Q: What does GGA-PBE give for gallium antimonide (No. 129)?
A: The cell volume per atom is 26 A^3/atom.